crystal	system	method	remark	orders of magnitude in uptake-rate ratio, oxidized TiN over SiO2, at 150 °C	orders of magnitude in uptake-rate ratio, oxidized TiN over SiO2, at 250 °C	orders of magnitude in uptake-rate ratio, oxidized TiN over SiO2, at 350 °C
TiN(111) with a full O layer on the sites of the next N layer and one third of the O terminated by H, versus amorphous SiO2 (4.1 OH/nm²)	initial uptake of HfCl4 after the inhibitor trimethoxy(propyl)silane (100 Pa; a full layer wherever it stays), precursor pressure at the surface 10 Pa	transition-state theory on optB88-vdW//r²SCAN+rVV10 (no better than guessing on published processes)	r2SCAN+rVV10 missed its lab check on sticking probabilities; first steps on ideal surfaces, not a film's selectivity; one patch of a glass that a learned potential made; the slab has a lower form; this approach missed its lab check on selectivity; uptake on oxidised TiN may be too high	-6.5	1.4	1.1